| formula | space group | system | functional | result |
|---|---|---|---|---|
| Ba8SrSb6 | R-3, #148 | at a temperature of 600 K | r2SCAN+rVV10 | lattice contribution to the thermal conductivity parallel to a 0.56 W/m-K; κL,b 0.56 W/m-K; LTC along the c-axis 0.49 W/m-K |
| full-Heusler Rh2MnGe | - | - | r²SCAN | vibrational free energy at 50 K 32 meV per atom; vibrational free energy at 100 K 29 meV per atom; vibrational free energy at 200 K 13 meV per atom; vibrational free energy at 298 K -15 meV per atom; vibrational free energy at 600 K -143 meV per atom; vibrational free energy at 1000 K -371 meV per atom |
| GaVO4 | I-4 | - | r²SCAN | optical dielectric constant 2.79; ionic dielectric constant ε_ion 2.66; optical refractive index 1.67; birefringence δ 0.015; normal-incidence reflectivity from ε∞ 0.063; electronic polarizability 10.4 Å³ per formula unit |
| BiSnO2F | P2_1/m, #11 | - | r²SCAN | vibrational free energy at 50 K 45 meV per atom; vibrational free energy at 100 K 42 meV per atom; vibrational free energy at 200 K 26 meV per atom; vibrational free energy at 298 K 1 meV per atom; vibrational free energy at 600 K -116 meV per atom; vibrational free energy at 1000 K -329 meV per atom |